Computed values

With B2GP-PLYP-D3(BJ)//ωB97X-D3(BJ), we obtain for the gas-phase dissociative electron attachment e⁻ + HCOOMe → CH2OCHO⁻ + H (parent molecule: methyl formate) (remark: not checked against measurements) a minimum energy thermochemically required for the reaction at 0 K of 3.44 eV. With B2GP-PLYP-D3(BJ)//ωB97X-D3(BJ), we obtain for the gas-phase ion-pair formation e⁻ + Ga(NEt2) → Ga⁻ + NEt2⁺ (rearranged) + e⁻ (remark: not checked against measurements; an atom's spin-orbit lowering may be too small) a minimum energy thermochemically required for the reaction at 0 K of 8.08 eV. With r2SCAN-D4//ωB97X-D3(BJ), we obtain for the gas-phase dissociative ionization e⁻ + nPr → C2H4 + CH3⁺ + 2 e⁻ (parent molecule: propyl radical) (remark: not checked against measurements) a minimum energy thermochemically required for the reaction at 0 K of 11.22 eV. Calculations on the gas-phase dissociative ionization e⁻ + NiCl2(NCMe) → NiCl(NCMe)⁺ + Cl + 2 e⁻ (NCMe: acetonitrile) with ωB97M-V//ωB97X-D3(BJ) (remark: not checked against measurements) yield a minimum energy thermochemically required for the reaction at 0 K of 10.67 eV. Calculations on the gas-phase dissociative ionization e⁻ + Ir(C5Me5)(C2H4) → Ir(C2H4) + C5Me5⁺ + 2 e⁻ with ωB97M-V//ωB97X-D3(BJ) (remark: not checked against measurements) yield a minimum energy thermochemically required for the reaction at 0 K of 10.87 eV. With PBE0-D3(BJ)//ωB97X-D3(BJ), we obtain for the gas-phase electron-impact dissociative ionization e + SiF₂BrI → SiF₂Br⁺ + I + 2e (remark: not checked against measurements) a minimum energy thermochemically required for the reaction at 0 K of 11.70 eV. Calculations on the gas-phase dissociative electron attachment e⁻ + Hnacnac → CH3NHCCHC(CH3)NCH3 + CH3⁻ (parent molecule: N,N'-dimethyl-2,4-pentanediimine (enamine)) with r2SCAN-D4//ωB97X-D3(BJ) (remark: not checked against measurements) yield a minimum energy thermochemically required for the reaction at 0 K of 4.10 eV. With r2SCAN-D4//ωB97X-D3(BJ), we obtain for the gas-phase dissociative electron attachment e⁻ + Se(NH2)(OiPr) → Se(NH2) + OiPr⁻ (remark: not checked against measurements) a minimum energy thermochemically required for the reaction at 0 K of 0.45 eV. Calculations on Cl⁺ fragment ion production via e⁻ + GaCl₃(CO) → GaCl₂(CO) + Cl⁺ + 2e⁻ in the gas phase with B2GP-PLYP-D3(BJ)//ωB97X-D3(BJ) (remark: not checked against measurements) yield a minimum energy thermochemically required for the reaction at 0 K of 17.15 eV. Calculations on the gas-phase ion-pair formation e⁻ + Ti(MeCp)Cl3 → TiCl3⁻ + MeCp⁺ + e⁻ with ωB97M-V//ωB97X-D3(BJ) (remark: not checked against measurements; a ground state's spin is unsure) yield a minimum energy thermochemically required for the reaction at 0 K of 8.80 eV. With CCSD(T)//ωB97X-D3(BJ), we obtain for the gas-phase dissociative electron attachment e⁻ + SbHF2 → SbHF⁻ + F (remark: not checked against measurements) a minimum energy thermochemically required for the reaction at 0 K of 3.31 eV. With r2SCAN-D4//ωB97X-D3(BJ), we obtain for the gas-phase dissociative ionization e⁻ + YCl3(PH3) → YCl3 + PH3⁺ + 2 e⁻ (remark: not checked against measurements) a minimum energy thermochemically required for the reaction at 0 K of 10.51 eV.